Calculated properties

PBEsol run on aluminum tantalate (space group Cmc2_1) finished: ρ_calc = 6.342 g cm⁻³, average distance from each atom to its closest neighbor = 1.841 Å, unit-cell edge length a = 3.625 Å, cell length b = 15.95 Å, c lattice constant = 4.927 Å, ⟨d⟩ from the Al site to its 7 NNs = 2.216 Å [lab value: AlTaO4 (alumotantite, Pbcn): density 7.47 g/cm³]
PBE run on V6AlSb (space group Pm-3) finished: ρ_calc = 6.481 g cm⁻³, average distance from each atom to its closest neighbor = 2.433 Å, unit-cell edge length a = 4.883 Å, ⟨d⟩ from the Sb site to its 12 NNs = 2.754 Å
PBEsol run on TiSi3O8 (space group P2/m) finished: ρ_calc = 4.247 g cm⁻³, average distance from each atom to its closest neighbor = 1.800 Å, unit-cell edge length a = 4.294 Å, cell length b = 2.734 Å, c lattice constant = 8.665 Å, conventional-cell β = 90.07 degrees
PBE run on Mg2HfGeO6 (space group R3) finished: ρ_calc = 6.096 g cm⁻³, average distance from each atom to its closest neighbor = 1.970 Å, unit-cell edge length a = 5.187 Å, c lattice constant = 13.88 Å, ⟨d⟩ from the Hf site to its 6 NNs = 2.104 Å
PBEsol run on CrB-type yttrium monosilicide (space group Cmcm) finished: ρ_calc = 4.612 g cm⁻³, average distance from each atom to its closest neighbor = 2.703 Å, unit-cell edge length a = 4.235 Å, cell length b = 10.46 Å, c lattice constant = 3.804 Å, ⟨d⟩ from the Y site to its 15 NNs = 3.339 Å [lab value: density 4.53 g/cm³ (X-ray), a = 4.25 Å (on the paper's own axes)]
r2SCAN run on ReMoO6 (space group P4/mbm) finished: ρ_calc = 5.907 g cm⁻³, average distance from each atom to its closest neighbor = 1.880 Å, unit-cell edge length a = 5.300 Å, c lattice constant = 7.569 Å, ⟨d⟩ from the Re site to its 6 NNs = 1.876 Å
PBE run on Nb2WCN2 (space group Cm) finished: ρ_calc = 10.46 g cm⁻³, average distance from each atom to its closest neighbor = 2.206 Å, unit-cell edge length a = 10.23 Å, cell length b = 5.738 Å, c lattice constant = 5.113 Å, conventional-cell β = 120.0 degrees
PBEsol run on InAsOF5 (space group C2/m) finished: ρ_calc = 4.216 g cm⁻³, average distance from each atom to its closest neighbor = 1.865 Å, unit-cell edge length a = 9.049 Å, cell length b = 6.938 Å, c lattice constant = 8.267 Å, conventional-cell β = 114.1 degrees